Calculated properties

| crystal | symmetry | system | method | remark | ∠N–N–B [deg] |
|---|---|---|---|---|---|
| Si2N2O | Cmc21 | B on Si's site next to N on O's site, charge +2, C1 symmetry, atom: the defect's N, with 1 N and 1 B as neighbours | DFT-r2SCAN | the ground state's spin is unsure | 113 |